{"formula": "ZrSnSSe₃", "sg": "No. 156", "case": "P = 1 GPa", "xc": "RS-DDH", "calculated minimum direct energy gap [eV]": 1.641}
{"formula": "KTlO₂", "sg": "No. 166", "xc": "B3LYP", "calculated minimum direct energy gap [eV]": 2.389}
{"formula": "Hf₃S₅Te", "sg": "No. 157", "xc": "vdW-DF-C09", "calculated minimum direct energy gap [eV]": 1.039}
{"formula": "Cs3RbSe2", "sg": "P-4m2", "xc": "WC", "calculated minimum direct energy gap [eV]": 1.814}
{"formula": "MgSiO₃", "sg": "No. 155", "case": "P = 4 GPa", "xc": "GW (G0W0 from r2SCAN)", "calculated minimum direct energy gap [eV]": 8.765, "observed": "MgSiO3 (enstatite, Pbca) at ambient pressure: band gap = 8.8 eV (300 K, normal-incidence specular reflectance)"}
{"formula": "CsBrF6", "sg": "R-3m", "case": "+2.25% biaxial strain in the (11-20) plane, other dimensions held", "xc": "LDA", "calculated minimum direct energy gap [eV]": 3.647}
{"formula": "BaZnBO3F", "sg": "P-6", "case": "+3% biaxial strain in the (11-20) plane", "xc": "GGA-PBEsol", "calculated minimum direct energy gap [eV]": 4.000}
{"formula": "LuScSe₂BrCl", "sg": "No. 25", "case": "lattice fixed to that of LuScS₂BrCl", "xc": "HSE06+D3", "calculated minimum direct energy gap [eV]": 2.448}
{"formula": "AlBN₂", "sg": "No. 115", "case": "-1.5% uniaxial deformation along [100]", "xc": "DD-RSH-CAM", "calculated minimum direct energy gap [eV]": 5.300}
{"formula": "ScIn₂AlN₄", "sg": "No. 10", "xc": "HSE", "calculated minimum direct energy gap [eV]": 2.522}
{"formula": "Cs₂CaSe₂", "sg": "No. 72", "xc": "DD-PBE0", "calculated minimum direct energy gap [eV]": 4.382}
{"formula": "TlGa₂AlAs₄", "sg": "No. 121", "xc": "r2SCAN+SOC", "calculated minimum direct energy gap [eV]": 0.514}
{"formula": "Bi₄P₂S₃", "sg": "No. 164", "xc": "sX-LDA", "calculated minimum direct energy gap [eV]": 0.749}
{"formula": "LaInSe₂", "sg": "No. 31", "xc": "TASK", "calculated minimum direct energy gap [eV]": 2.148}
{"formula": "Hf2SnGeO8", "sg": "Cmm2", "xc": "LDA+U", "calculated minimum direct energy gap [eV]": 2.440}
{"formula": "Ge4SSeTe2", "sg": "R3m", "case": "at 3 GPa", "xc": "TASK", "calculated minimum direct energy gap [eV]": 0.608}